When BiMnO3 (monoclinic perovskite, C2) is measured, the ordered moment is 3.2 μB (for Mn, 20 K, neutron powder diffraction). With PBEsol, we obtain for BiMnO3 (space group Pnma) a N(E) within ~0.4 eV of E_F of 0.189 states/eV per atom, a spin polarization ratio near the Fermi energy of 55.49 % and a highest spin magnetic moment among all atomic sites of 3.414 μB.